Simulation summary

| crystal | symmetry | method | volume [Å³/atom] |
|---|---|---|---|
| SnGe6Si | I-42m | HSE06 | 23.8 |
| AgTa3Se6 | Cmc21 | r2SCAN | 23.6 |
| Cu3Te4 | P-3m1 | r²SCAN+rVV10 | 24.6 |
| BaCu9Al4 | R-3m | r2SCAN | 15.1 |
| CaInGaO4 | P4122 | r2SCAN | 12.6 |
| LuNb11O29 | P1 | HSE06 | 14.1 |
| Ca2ZnSn | Fm-3m | r2SCAN | 26.5 |
| Cs2PtTe2S | P21/m | r²SCAN+rVV10 | 35.4 |